At the r2SCAN on r2SCAN+rVV10 geometries level, a surface O atom (bonded to 4 La; 2.3 Å below the surface's top heavy atom) of fluorinated hexagonal La2O3(0001), with 15.0 F per nm² (remark: one of several forms of this termination; the surface is metastable, as it has a lower form) shows a Bader charge of O (ground state) of -1.34 e. At the DFT (r2SCAN) level, an added oxygen atom in amorphous Ru72B28 (in one cell, at the most stable site, with nearby atoms B 1.44, Ru 2.04, Ru 2.10, Ru 2.16, Ru 2.44 Å away) (remark: a learned potential made the glass) shows a Bader charge of O of -1.30 e, a rough partial volume of O of 8.2 Å³ and a largest displacement of a host atom (one of B) of 0.83 Å. According to r2SCAN on r2SCAN+rVV10 geometries, an O atom (in O2; bonded to O, and to Si of the surface) of reacted O2 (split into O (on N) and O (on Si)) on a-Si3N4 with 4.3 NH2/nm² and 4.3 NH/nm² (coverage 0.86 per nm²) (remark: one small patch, and a learned potential made the glass; the surface is metastable, as it has a lower form; other products may be lower; less sure, as electrons probably drifted into a level that the hole pulls down) has a Bader charge of O (with the core hole, counting its charge) of -0.66 e and an adsorbate's gain of Bader electrons with the core hole (which overstates the charge transfer) of 0.56. According to r2SCAN on r2SCAN+rVV10 geometries, a surface O atom (bonded to Si, and to Al of the adsorbate; level with the adsorbate-free surface's top heavy atom; one of 2 alike) beside the adsorbed product of the step O-H* + O-AlCl2* → (O)2AlCl* + HCl (earlier: AlCl3 monomer binds at O-H and loses Cl as HCl) on OH/H-terminated Si(100)-(2×1) (one of each per dimer, all OH on the same side of the dimer row) (coverage 0.85 per nm²) (remark: the product may have lower forms) has a Bader charge of O (ground state) of -1.63 e, a Bader charge of O (with the core hole, counting its charge) of -0.93 e and a range of the initial-state O 1s shifts over the like atoms (highest less lowest) of 0.05 eV. According to r2SCAN on r2SCAN+rVV10 geometries, a surface O atom (bonded to 3 Hf, and to Ta of the adsorbate; 1.0 Å below the adsorbate-free surface's top heavy atom) beside the adsorbed product of the step O-H* + TaCl5 → O-TaCl4* + HCl on hydroxylated monoclinic HfO2(-111) surface (2.3 terminal OH/nm², 2.3 bridging OH/nm²) (coverage 0.76 per nm²) (remark: the product may have lower forms) has a Bader charge of O (ground state) of -1.33 e and a Bader charge of O (with the core hole, counting its charge) of -0.83 e. According to r2SCAN on r2SCAN+rVV10 geometries, a surface O atom (bonded to Si, and to Si of the adsorbate; level with the adsorbate-free surface's top heavy atom) beside the adsorbed product of the step O-SiH(NMe2)2* + H → O-SiH(NMe2)(NMeCH2)* + H2 (earlier: SiH(NMe2)3 binds at O-H and loses NMe2 as HNMe2) on α-cristobalite SiO2(101) with 4.9 single silanols per nm² (coverage 0.61 per nm²) (remark: the product may have lower forms) has a Bader charge of O (ground state) of -1.63 e and a Bader charge of O (with the core hole, counting its charge) of -0.92 e. At the DFT (r2SCAN) level, the oxygen-carbon pair (O_i–C_Si) in 4H-silicon carbide (4H polytype, charge 0, on the Si site with 4 C at 1.88 to 1.89 Å and the C site with 4 Si at 1.88 to 1.90 Å, atom: O with 1 C at 1.42 Å and 2 Si at 1.61 to 1.96 Å, part of the defect) shows a Bader charge of O (ground state) of -1.49 e. According to r2SCAN on r2SCAN+rVV10 geometries, a surface O atom (bonded to 3 Mo, and to Hf of the adsorbate; 0.2 Å above the adsorbate-free surface's top heavy atom; one of 2 alike) beside reacted HfCp(NMe2)3 (split into C9H17HfN2 (on Mo and O) and C2H6N (on Mo)) on 0.5 ML O(3-fold hollow)/Mo(110)-(2×1) (coverage 0.89 per nm²) (remark: other products may be lower) has a Bader charge of O (ground state) of -1.20 e, a Bader charge of O (with the core hole, counting its charge) of -0.80 e and a range of the initial-state O 1s shifts over the like atoms (highest less lowest) of 0.09 eV.